{"formula": "Cs₃NbF₇", "sg": "Cm", "xc": "r2SCAN shifted to the HSE06 gap", "calculated onset energy in excess of the band gap Eg [eV]": 5.22, "direct optical absorption onset E_onset at 10 μm⁻¹ [eV]": 7.88, "coefficient of direct absorption for 589 nm light [per μm]": 0.00, "ideal PCE at 0.5 μm absorber thickness (direct transitions only) [%]": 0.5}
{"formula": "Rb2Pu2ZrSe6", "sg": "C2/m", "xc": "r2SCAN+rVV10 shifted to the HSE06 gap", "calculated onset energy in excess of the band gap Eg [eV]": 0.88, "direct optical absorption onset E_onset at 10 μm⁻¹ [eV]": 2.57, "coefficient of direct absorption for 589 nm light [per μm]": 0.030, "ideal PCE at 0.5 μm absorber thickness (direct transitions only) [%]": 9.7}
{"formula": "SrP₇", "sg": "P2₁/c", "xc": "r2SCAN shifted to the HSE06 gap", "calculated onset energy in excess of the band gap Eg [eV]": 0.35, "direct optical absorption onset E_onset at 10 μm⁻¹ [eV]": 2.47, "coefficient of direct absorption for 589 nm light [per μm]": 2.1, "ideal PCE at 0.5 μm absorber thickness (direct transitions only) [%]": 17.8}
{"formula": "KTl₂UCl₈", "sg": "P2/m", "xc": "r2SCAN+rVV10 shifted to the HSE06 gap", "calculated onset energy in excess of the band gap Eg [eV]": 0.05, "direct optical absorption onset E_onset at 10 μm⁻¹ [eV]": 3.86, "coefficient of direct absorption for 589 nm light [per μm]": 4.3, "ideal PCE at 0.5 μm absorber thickness (direct transitions only) [%]": 22.4}
{"formula": "Ag₂CdSnS₄", "sg": "Pmn2₁", "xc": "r2SCAN+rVV10 shifted to the HSE06 gap", "calculated onset energy in excess of the band gap Eg [eV]": 0.12, "direct optical absorption onset E_onset at 10 μm⁻¹ [eV]": 2.81, "coefficient of direct absorption for 589 nm light [per μm]": 5.8, "ideal PCE at 0.5 μm absorber thickness (direct transitions only) [%]": 29.4}
{"formula": "K₂Au₂ThTe₄", "sg": "C2/m", "xc": "r2SCAN+rVV10 shifted to the HSE06 gap", "calculated onset energy in excess of the band gap Eg [eV]": 0.60, "direct optical absorption onset E_onset at 10 μm⁻¹ [eV]": 2.12, "coefficient of direct absorption for 589 nm light [per μm]": 9.3, "ideal PCE at 0.5 μm absorber thickness (direct transitions only) [%]": 16.9}
{"formula": "SrTcO3", "sg": "Imma", "xc": "r2SCAN shifted to the HSE06 gap", "calculated onset energy in excess of the band gap Eg [eV]": 0.32, "direct optical absorption onset E_onset at 10 μm⁻¹ [eV]": 3.25, "coefficient of direct absorption for 589 nm light [per μm]": 0.00, "ideal PCE at 0.5 μm absorber thickness (direct transitions only) [%]": 5.1}
{"formula": "Ba2YAg5S6", "sg": "C2/m", "xc": "r2SCAN shifted to the HSE06 gap", "calculated onset energy in excess of the band gap Eg [eV]": 0.26, "direct optical absorption onset E_onset at 10 μm⁻¹ [eV]": 3.27, "coefficient of direct absorption for 589 nm light [per μm]": 0.00, "ideal PCE at 0.5 μm absorber thickness (direct transitions only) [%]": 10.0}
{"formula": "CsIBr₆", "sg": "C2/m", "xc": "r2SCAN+rVV10 shifted to the HSE06 gap", "calculated onset energy in excess of the band gap Eg [eV]": 0.01, "direct optical absorption onset E_onset at 10 μm⁻¹ [eV]": 1.99, "ideal PCE at 0.5 μm absorber thickness (direct transitions only) [%]": 24.7}
{"formula": "Na2Ni(C5O5)2·6H2O", "sg": "P-1", "xc": "r2SCAN+U+rVV10 shifted to the HSE06 gap", "calculated onset energy in excess of the band gap Eg [eV]": 0.04, "direct optical absorption onset E_onset at 10 μm⁻¹ [eV]": 2.79, "coefficient of direct absorption for 589 nm light [per μm]": 0.00, "ideal PCE at 0.5 μm absorber thickness (direct transitions only) [%]": 8.4}
{"formula": "ScFe₂Si₂", "sg": "Pbcm", "xc": "r2SCAN shifted to the HSE06 gap", "calculated onset energy in excess of the band gap Eg [eV]": 0.26, "direct optical absorption onset E_onset at 10 μm⁻¹ [eV]": 0.59, "coefficient of direct absorption for 589 nm light [per μm]": 72, "ideal PCE at 0.5 μm absorber thickness (direct transitions only) [%]": 0.3}
{"formula": "Rb₂Cu₂ThS₄", "sg": "C2/m", "xc": "r2SCAN shifted to the HSE06 gap", "calculated onset energy in excess of the band gap Eg [eV]": 0.41, "direct optical absorption onset E_onset at 10 μm⁻¹ [eV]": 3.54, "coefficient of direct absorption for 589 nm light [per μm]": 0.25, "ideal PCE at 0.5 μm absorber thickness (direct transitions only) [%]": 12.0}
{"formula": "Cs₄ZnP₂", "sg": "R3̄m", "xc": "r2SCAN+rVV10 shifted to the HSE06 gap", "calculated onset energy in excess of the band gap Eg [eV]": 0.63, "direct optical absorption onset E_onset at 10 μm⁻¹ [eV]": 2.49, "coefficient of direct absorption for 589 nm light [per μm]": 0.090, "ideal PCE at 0.5 μm absorber thickness (direct transitions only) [%]": 12.3}
{"formula": "Tl4Tb3ErS8", "sg": "R-3m", "xc": "r2SCAN+rVV10 shifted to the HSE06 gap", "remark": "4f levels left out", "calculated onset energy in excess of the band gap Eg [eV]": 1.19, "direct optical absorption onset E_onset at 10 μm⁻¹ [eV]": 3.72, "coefficient of direct absorption for 589 nm light [per μm]": 0.00, "ideal PCE at 0.5 μm absorber thickness (direct transitions only) [%]": 1.6}
{"formula": "SrMoON₂", "sg": "P1", "xc": "r2SCAN shifted to the HSE06 gap", "calculated onset energy in excess of the band gap Eg [eV]": 0.13, "direct optical absorption onset E_onset at 10 μm⁻¹ [eV]": 2.75, "coefficient of direct absorption for 589 nm light [per μm]": 5.3, "ideal PCE at 0.5 μm absorber thickness (direct transitions only) [%]": 24.5}
{"formula": "RbBiSnS3", "sg": "P21/m", "xc": "r2SCAN shifted to the HSE06 gap with spin–orbit coupling", "calculated onset energy in excess of the band gap Eg [eV]": 0.20, "direct optical absorption onset E_onset at 10 μm⁻¹ [eV]": 2.57, "coefficient of direct absorption for 589 nm light [per μm]": 6.0, "ideal PCE at 0.5 μm absorber thickness (direct transitions only) [%]": 24.0}
{"formula": "Ba4IrO6", "sg": "R-3c", "xc": "r2SCAN shifted to the HSE06 gap", "calculated onset energy in excess of the band gap Eg [eV]": 0.01, "direct optical absorption onset E_onset at 10 μm⁻¹ [eV]": 1.61, "coefficient of direct absorption for 589 nm light [per μm]": 3.2, "ideal PCE at 0.5 μm absorber thickness (direct transitions only) [%]": 21.3}
{"formula": "ordered Mg₀.₅Hg₀.₅Se", "sg": "Cm", "xc": "r2SCAN+rVV10 shifted to the HSE06 gap", "calculated onset energy in excess of the band gap Eg [eV]": 0.13, "direct optical absorption onset E_onset at 10 μm⁻¹ [eV]": 2.63, "coefficient of direct absorption for 589 nm light [per μm]": 4.9, "ideal PCE at 0.5 μm absorber thickness (direct transitions only) [%]": 26.4}
{"formula": "BaTi₄O₆", "sg": "Pmm2", "xc": "r2SCAN+U shifted to the HSE06 gap", "calculated onset energy in excess of the band gap Eg [eV]": 0.35, "direct optical absorption onset E_onset at 10 μm⁻¹ [eV]": 0.93, "coefficient of direct absorption for 589 nm light [per μm]": 35, "ideal PCE at 0.5 μm absorber thickness (direct transitions only) [%]": 4.2}
{"formula": "Rb2K2Au2O", "sg": "Immm", "xc": "r2SCAN shifted to the HSE06 gap", "calculated onset energy in excess of the band gap Eg [eV]": 0.27, "direct optical absorption onset E_onset at 10 μm⁻¹ [eV]": 2.48, "coefficient of direct absorption for 589 nm light [per μm]": 5.5, "ideal PCE at 0.5 μm absorber thickness (direct transitions only) [%]": 20.1}
{"formula": "In₂O₃", "sg": "Pbca", "xc": "r2SCAN shifted to the HSE06 gap", "calculated onset energy in excess of the band gap Eg [eV]": 0.42, "direct optical absorption onset E_onset at 10 μm⁻¹ [eV]": 3.73, "coefficient of direct absorption for 589 nm light [per μm]": 0.00, "ideal PCE at 0.5 μm absorber thickness (direct transitions only) [%]": 5.0}
{"formula": "BeIn₂Po₄", "sg": "I4̄", "xc": "r2SCAN+rVV10 shifted to the HSE06 gap", "calculated onset energy in excess of the band gap Eg [eV]": 0.09, "direct optical absorption onset E_onset at 10 μm⁻¹ [eV]": 1.90, "coefficient of direct absorption for 589 nm light [per μm]": 30, "ideal PCE at 0.5 μm absorber thickness (direct transitions only) [%]": 25.7}
{"formula": "V₃Si₂O₈", "sg": "Pc", "xc": "r2SCAN+U shifted to the HSE06 gap", "calculated onset energy in excess of the band gap Eg [eV]": 0.00, "direct optical absorption onset E_onset at 10 μm⁻¹ [eV]": 1.93, "ideal PCE at 0.5 μm absorber thickness (direct transitions only) [%]": 27.7}
{"formula": "Sr₂Pb₂HoCu₃O₈", "sg": "P2₁/c", "xc": "r2SCAN shifted to the HSE06 gap", "remark": "4f levels left out", "calculated onset energy in excess of the band gap Eg [eV]": 0.03, "direct optical absorption onset E_onset at 10 μm⁻¹ [eV]": 2.97, "coefficient of direct absorption for 589 nm light [per μm]": 0.00, "ideal PCE at 0.5 μm absorber thickness (direct transitions only) [%]": 12.8}
{"formula": "Li₃Cr₂TiSe₆", "sg": "C2/m", "xc": "r2SCAN shifted to the HSE06 gap", "calculated onset energy in excess of the band gap Eg [eV]": 0.10, "direct optical absorption onset E_onset at 10 μm⁻¹ [eV]": 1.67, "coefficient of direct absorption for 589 nm light [per μm]": 11, "ideal PCE at 0.5 μm absorber thickness (direct transitions only) [%]": 28.5}
{"formula": "Ag2GaBO4", "sg": "I-4", "xc": "r2SCAN shifted to the HSE06 gap", "calculated onset energy in excess of the band gap Eg [eV]": 0.52, "direct optical absorption onset E_onset at 10 μm⁻¹ [eV]": 4.49, "coefficient of direct absorption for 589 nm light [per μm]": 0.00, "ideal PCE at 0.5 μm absorber thickness (direct transitions only) [%]": 8.8}
{"formula": "Cs₂Hg₂MnCl₄", "sg": "I4/mmm", "xc": "r2SCAN+rVV10 shifted to the HSE06 gap", "calculated onset energy in excess of the band gap Eg [eV]": 0.42, "direct optical absorption onset E_onset at 10 μm⁻¹ [eV]": 3.50, "coefficient of direct absorption for 589 nm light [per μm]": 0.00, "ideal PCE at 0.5 μm absorber thickness (direct transitions only) [%]": 7.6}
{"formula": "BiInS2", "sg": "R3m", "xc": "r2SCAN+rVV10 shifted to the HSE06 gap", "calculated onset energy in excess of the band gap Eg [eV]": 0.06, "direct optical absorption onset E_onset at 10 μm⁻¹ [eV]": 1.68, "coefficient of direct absorption for 589 nm light [per μm]": 29, "ideal PCE at 0.5 μm absorber thickness (direct transitions only) [%]": 27.8}
{"formula": "Al₂S₃", "sg": "C2/m", "xc": "r2SCAN shifted to the HSE06 gap", "calculated onset energy in excess of the band gap Eg [eV]": 1.07, "direct optical absorption onset E_onset at 10 μm⁻¹ [eV]": 4.59, "coefficient of direct absorption for 589 nm light [per μm]": 0.00, "ideal PCE at 0.5 μm absorber thickness (direct transitions only) [%]": 1.1}
{"formula": "ordered CdTe₀.₇₅S₀.₂₅", "sg": "Pmn2₁", "xc": "r2SCAN+rVV10 shifted to the HSE06 gap", "calculated onset energy in excess of the band gap Eg [eV]": 0.08, "direct optical absorption onset E_onset at 10 μm⁻¹ [eV]": 3.07, "coefficient of direct absorption for 589 nm light [per μm]": 4.3, "ideal PCE at 0.5 μm absorber thickness (direct transitions only) [%]": 26.9}
{"formula": "ZnSeBr", "sg": "P2/m", "xc": "r2SCAN+rVV10 shifted to the HSE06 gap", "calculated onset energy in excess of the band gap Eg [eV]": 0.27, "direct optical absorption onset E_onset at 10 μm⁻¹ [eV]": 4.53, "coefficient of direct absorption for 589 nm light [per μm]": 0.00, "ideal PCE at 0.5 μm absorber thickness (direct transitions only) [%]": 6.0}
{"formula": "Li4Y3PuSe8", "sg": "R-3m", "xc": "r2SCAN shifted to the HSE06 gap", "calculated onset energy in excess of the band gap Eg [eV]": 0.22, "direct optical absorption onset E_onset at 10 μm⁻¹ [eV]": 3.62, "coefficient of direct absorption for 589 nm light [per μm]": 0.00, "ideal PCE at 0.5 μm absorber thickness (direct transitions only) [%]": 13.9}